Simulation summary

* amorphous form of InGaZnO4, In atom (bonded to 5 O; 3.43 Å from the defect) at an O vacancy (charge 0; the missing O was bonded to 2 Ga and 1 Zn; nearest metals Ga at 1.3 Å, Zn at 1.9 Å, Ga at 2.5 Å, Ga at 3.1 Å and Zn at 3.4 Å): LAK on r2SCAN geometries (remark: such values missed their lab check, which had only other elements; a learned potential made the glass) ¹¹⁵In quadrupolar coupling constant C_Q 152 MHz